| Compound | Space group | Case | Method | Remark | Result | lab value |
|---|---|---|---|---|---|---|
| ScTi2Ga4 | I4/mmm, #139 | neutral point defect Vac_Ga, 28-atom cell | DFT-r2SCAN | - | average displacement of first-nearest-neighbor atoms away from the defect site -0.045 Å; maximum host-atom displacement Δr_max 0.087 Å | - |
| RaAl2Te4 | I422, #97 | point defect K_Ra, 1 in 4 | r²SCAN+rVV10 | - | computed widest band gap in the vicinity of the Fermi level 2.032 eV; computed occupied-unoccupied gap 0.000 eV | - |
| BiSb3S6 | P2_1/m, #11 | - | DFT-PBEsol | doubtful | average high-frequency dielectric constant 14.93; static refractive index n(0) averaged over directions 3.864 | - |
| CaCuW2O8 | P-1 | P substituting for O (site 4 of 4), 1 in 32 | DFT-r2SCAN | - | substitution energy 5.28 eV | - |
| ScFeSi(100) slab | I4/mmm, #139 | 5.8 Å film | MACE-MPA-0 (machine-learned potential) | - | surface energy 1.78 J/m^2 | - |
| Ti3C2N(010) slab | Immm, #71 | 8.5 Å film | DFT-HSE06 | - | electronic density of states near the Fermi level (within about 0.2 eV) 0.147 states/eV per atom | - |
| HfBi3 | Cmcm, #63 | - | DFT (LDA) | - | V/N 26.8 Å^3/atom | - |
| Pd8AgZn2 | C2/m | (100) surface, 19.6 Å film | PET-OMAD-S (machine-learned potential) | - | surface energy 1.77 J/m^2 | - |
| AgCuSb(001) slab | I4/mmm, #139 | 12.6 Å film | DFT-PBEsol | doubtful | electron work function 4.42 eV | - |
| NbRh2Al3(110) slab | P4/mmm, #123 | 6.2 Å film | PET-OMat-S (machine-learned potential) | - | surface energy 1.75 J/m^2 | - |
| MgInVCl6 | P312 | - | r²SCAN+rVV10 | - | V/N 23.8 Å^3/atom | - |
| ZrNi2Si2(100) slab | P4/nmm, #129 | 5.7 Å film | r²SCAN+rVV10 | - | electronic density of states near the Fermi level (within about 0.2 eV) 0.575 states/eV per atom | - |
| Nb3Se5 | P1 | S substituting for Se (site 4 of 10), 1 in 30 | DFT-HSE06 | doubtful: it includes the strain energy of another functional's geometry | substitution energy -0.27 eV | - |
| BaVF6 | R-3, #148 | - | DFT-r2SCAN | - | cell length a 7.339 Å; unit-cell edge length c 7.101 Å; ρ 4.546 g/cm3; ⟨d_NN⟩ 1.966 Å; shortest interatomic distance d_min 1.850 Å | - |
| Ca2SnO4 | Pbam, #55 | point defect W_Sn, 1 in 4 | r²SCAN+rVV10 | - | computed widest band gap in the vicinity of the Fermi level 2.457 eV; computed occupied-unoccupied gap 0.000 eV | undoped Ca2SnO4 (Pbam): band gap 5.05 eV |
| gamma-WO3 | - | point defect Si_W (site 2 of 2), 1 in 8 | DFT-PBEsol | - | total magnetization of the cell 2 μB; largest atomic spin magnetic moment 0.495 μB | - |
| Sr3PbCu2O6 | C2, #5 | - | DFT-HSE06 | doubtful | largest atomic spin magnetic moment 0.594 μB | - |
| LiBC(11-20) slab | P6_3/mmc, #194 | 4.1 Å film | DFT-r2SCAN | - | valence band maximum below the vacuum level 3.97 eV | - |
| PbZn3SSe3 | Pmm2, #25 | - | PET-OMAD-S (machine-learned potential) | - | formation energy per atom -0.54 eV per atom | - |
| Ti5Pt5Ge3Si2 | Imm2, #44 | neutral point defect Pt_Si, 30-atom cell | DFT-PBEsol | doubtful: the moment doesn't fit the electron count, so bands are partly filled on this k-mesh | total magnetization of the cell 0.702 μB; largest atomic spin magnetic moment 0.088 μB | - |
| Na4NiTeO6 | P-1 | neutral O vacancy (site 3 of 6), 48-atom cell | DFT-r2SCAN | - | total magnetization of the cell 8 μB; largest atomic spin magnetic moment 1.666 μB | - |
| Ti5Pd3(110) slab | P4/mmm, #123 | 4.1 Å film | DFT-PBEsol | - | electron work function 3.84 eV | - |
| FeCo3B4 | Cm, #8 | - | DFT-PBEsol | - | bulk modulus B_0 321 GPa | - |
| CaLa2In9 | P4/mmm, #123 | neutral point defect Vac_In (site 3 of 4), 24-atom cell | TM | - | electronic density of states near the Fermi level (within about 0.4 eV) 0.516 states/eV per atom | - |